With DFT (PBE), we obtain for BiNa₃O₃ [P-1] a calculated electronic band gap of 2.26 eV.

Calculations on GeMnNi [P-62m] with DFT (PBE) yield a volume per atom of 13.2 A^3/atom.

Calculations on beta-Cu2P2O7 [C2/m] (metal: Li, role: cathode) with r2SCAN meta-GGA yield a mean Li half-cell voltage on discharge to 1.5 V of 3.13 V, a gravimetric Li capacity (1.5 V lower cut-off) of 467 mAh/g and a relative volume change upon reaction with lithium down to 1.5 V of 33 %.

Calculations on Bi₂CaK₂Mg [Pccm] with r2SCAN+rVV10 yield a ΔE_f of -0.73 eV atom⁻¹.

With r2SCAN meta-GGA, we obtain for Ba₂O₄Pd [I4/mmm] (remark: the magnetic order is undecided) a net magnetization of 0.02 μ_B/atom.

With r2SCAN meta-GGA, we obtain for In₂NbTi [P4/mmm] an elastic shear modulus of 59 GPa and a modulus of elasticity of 153 GPa.

With r2SCAN meta-GGA, we obtain for A-type Pr2O3 [P-3m1] a calculated density of 6.88 g/cc and a decomposition energy (negative if stable) of -446 meV atom⁻¹. Experiment gives it a density of 7.07 g/cm³ (hexagonal).

With r2SCAN meta-GGA, we obtain for MnAu [Pmn21] a largest site-resolved magnetic moment of 4.20 μ_B, a magnetization of 0.00 T, an absolute value of the spin polarization at E_F of 0.0 % and a FM stabilisation energy against the most favourable competing order of -184 meV per magnetic atom. Experimentally, MnAu (distorted CsCl type, P4/mmm) has an ordered moment of 3.5 μB (for Mn).

Calculations on Ca₄O₅U [I4/m] with r2SCAN+U yield a largest site-resolved magnetic moment of 2.44 μ_B, a magnetization of 0.00 T, an absolute value of the spin polarization at E_F of 0.0 % and a FM stabilisation energy against the most favourable competing order of -10 meV per magnetic atom.

Calculations on AlLu₂Re₂ [Cmmm] with r2SCAN meta-GGA yield a calculated density of 12.48 g/cc, an E_coh per atom of 5.49 eV atom⁻¹ and an electronic density of states at the Fermi level N(E_F) of 0.73 per eV per atom.

With r2SCAN+rVV10, we obtain for Fe₃N₄W [Pmn2₁] a largest site-resolved magnetic moment of 3.16 μ_B, a magnetization of 0.00 T and a FM stabilisation energy against the most favourable competing order of -102.3 meV per magnetic atom.

Calculations on Cu2MnO4 [Fd-3m] with r2SCAN meta-GGA yield a net magnetization of 0.14 μ_B/atom.

Calculations on Fe₂PuSi₂ [C2/m] with r2SCAN meta-GGA yield a calculated density of 8.68 g/cc, a decomposition energy (negative if stable) of -8 meV atom⁻¹, an E_coh per atom of 4.82 eV atom⁻¹ and an electronic density of states at the Fermi level N(E_F) of 0.82 per eV per atom.

Calculations on As₅La₃Ti [P6₃/mcm] with DFT (PBE) yield a net magnetization of 0.00 μ_B/atom.

With r2SCAN meta-GGA, we obtain for EuRh3B2H2 [Cmmm] a bulk modulus B of 182 GPa.

Calculations on CoN₂Re₇ [P-6m2] with r2SCAN meta-GGA yield a volume per atom of 12.5 A^3/atom.

Calculations on Y5RhSi3 [P63/mcm] with r2SCAN meta-GGA yield a calculated density of 4.97 g/cc, a decomposition energy (negative if stable) of 145 meV atom⁻¹, an E_coh per atom of 5.17 eV atom⁻¹ and an electronic density of states at the Fermi level N(E_F) of 0.27 per eV per atom.

Calculations on O₄Pt₂Tl [P-1] with r2SCAN meta-GGA yield a calculated density of 12.08 g/cc, an E_coh per atom of 4.24 eV atom⁻¹ and an electronic density of states at the Fermi level N(E_F) of 0.233 per eV per atom.

Calculations on EuO₃S [P2₁/m] with r2SCAN+rVV10 yield a calculated density of 5.66 g/cc, a decomposition energy (negative if stable) of 80 meV atom⁻¹ and an E_coh per atom of 5.16 eV atom⁻¹.

Calculations on SiZr₃ [Pm-3n] with r2SCAN meta-GGA yield a ΔE_f of -0.35 eV atom⁻¹. Experiment gives SiZr3 (P42/n) a formation enthalpy of -52 kcal/mol (single crystal, 298.15 K).

Calculations on CaFe₂S₄ [C2/c] with r2SCAN meta-GGA yield a ΔE_f of -1.05 eV atom⁻¹.

With r2SCAN meta-GGA, we obtain for B₂Ni₂Ti [I4/mmm] a net magnetization of 0.00 μ_B/atom.

With r2SCAN+U, we obtain for NiO₁₀U₃ [P-1] a ΔE_f of -2.90 eV atom⁻¹.

With DFT (PBE), we obtain for Na3MnCrS5 [C2/m] a ΔE_f of -0.88 eV atom⁻¹.